Computed values

Task: estimate the r2SCAN result for La₄Y₂Ge₃Se₃ (C2/m).
Answer: mean distance d_avg of the 6 nearest atoms from the Ge site 3.004 Å

Task: estimate the r2SCAN result for MgIn₃ intermetallic (Pm3̄m).
Answer: average volume per atom 24 Å³ per atom

Q: What does HSE06 give for HgPbS2 (P-4m2)?
A: The me* is 0.29 mₑ.

Task: estimate the LDA result for sodium iridium fluoride (Na₂IrF₆) (P3̄1m) (at 10 GPa) (remark: doubtful: it relaxed to a cell whose proportions differ from the given one's by over 8%).
Answer: net magnetization 0.1 Bohr magnetons per atom

Q: What does PBEsol give for ZrNbSi₂Bi₂ (P4mm)?
A: The density of electronic states g(E) within roughly 0.2 eV on either side of the Fermi level is 0.300 states/eV per atom, the shear modulus (VRH average) is 82.14 GPa, the Hill-averaged Young's modulus is 199.0 GPa, the C11 is 196.0 GPa, the C12 is 81.30 GPa and the C13 is 74.64 GPa.

Q: What does PBEsol give for barium oxide (Ba₄O₃) (R3̄m) (at 4 GPa)?
A: The density of electronic states g(E) within roughly 0.2 eV on either side of the Fermi level is 0.351 states/eV per atom.

Task: estimate the r2SCAN result for Cu₈Al intermetallic (C2/m) (remark: doubtful: it includes the strain energy of another functional's geometry).
Answer: formation energy per atom -0.1 eV/atom

Q: What does SOGGA give for FePt9Cu2 (P4/mmm)?
A: The density of electronic states g(E) within roughly 0.4 eV on either side of the Fermi level is 0.897 states/eV per atom, the spin polarisation of the electronic states near the Fermi level is -11.59 % and the highest spin magnetic moment among all atomic sites is 3.155 μ_B.

Task: estimate the LDA result for scandium yttrium aluminum oxide (ScYAl₂O₆) (P3̄m1).
Answer: harmonic mean of the directional hole effective masses 1.108 mₑ

Q: What does r2SCAN give for InScPt2Ga2 (P-3m1) (at 5 GPa)?
A: The density of electronic states g(E) within roughly 0.2 eV on either side of the Fermi level is 0.393 states/eV per atom.

Q: What does DD-RSH-CAM give for C₈H₄N₂ (P2₁/c) (at 2 GPa)?
A: The calculated VBM–CBM gap is 5.3 eV.

Q: What does r2SCAN+SOC give for La₂Pd₆In intermetallic (P3̄m1) (remark: doubtful)?
A: The density of electronic states g(E) within roughly 0.2 eV on either side of the Fermi level is 0.334 states/eV per atom.

Task: estimate the PBEsol result for Ag₂SnSSe₂ (Cmc2₁).
Answer: average volume per atom 26 Å³ per atom

Q: What does r2SCAN give for Co₂Ag₂CuNi intermetallic (C2/m)?
A: The average volume per atom is 13 Å³ per atom.

Task: estimate the MGGAC result for niobium oxide (Nb₄O₅) (P4₂/nmc) (biaxial ε∥ = +1.2%, (100) plane).
Answer: calculated VBM–CBM gap 0.0 eV

Task: estimate the HSE06 result for Ba₂PH (P4/nmm).
Answer: bulk modulus K 37 GPa

Task: estimate the rSCAN result for sodium strontium antimonide (NaSrSb) (P6₃/mmc) (+0.5% uniaxial strain parallel to [11̄00]).
Answer: energy relative to the unstrained structure 0.019 meV per atom and σ_uniaxial (tensile > 0) 0.035 GPa

Q: What does HSE06 give for In₄Al₃Sb₄As₃ (Imm2) (lattice parameters set to Ga₄Al₃Sb₄As₃ values)?
A: The calculated VBM–CBM gap is 1.3 eV.

Q: What does PET-OMat-S (machine-learned potential) give for Ag₂GeS₃ (Cc)?
A: The formation energy per atom is -0.2 eV/atom.
Experimentally, Ag2GeS3 (Cmc21) has a formation enthalpy of -198 kJ/mol (298 K, EMF).

Task: estimate the HSE06 result for MgZn3SeSTe2 (Cm).
Answer: formation energy per atom -0.9 eV/atom

Q: What does r2SCAN give for bismuth gallium tungsten oxide (BiGaWO₆) (P312)?
A: The C33 is 176.1 GPa, the C44 is 70.20 GPa, the νH is 0.311, the aggregate compressional wave velocity VP is 5.436 km/s, the S-wave velocity of the polycrystalline material is 2.845 km/s and the elastic-constant Debye temperature TD is 405.5 K.

Task: estimate the r2SCAN result for MoRu₄Al₃ intermetallic (Cmmm).
Answer: formation energy per atom -0.6 eV/atom

Q: What does r2SCAN give for PtFe₆Ni₇ intermetallic (P4/mmm) (at 4.5 GPa)?
A: The length of lattice vector a is 2.532 Å, the lattice parameter c is 24.60 Å, the ρ is 9.908 g cm⁻³, the mean NN distance is 2.491 Å, the minimum first-shell distance around Fe is 2.486 Å and the d_max from Fe to its first coordination shell is 2.532 Å.

Q: What does PET-MAD-S 1.6 (machine-learned potential) give for ordered LaGe₀.₂₅Si₀.₇₅ (Pmm2) (+1.5% biaxial strain in (001), no Poisson relaxation)?
A: The energy relative to the unstrained structure is 5.156 meV per atom and the direction-averaged in-plane stress σip (positive for tension) is 2.076 GPa.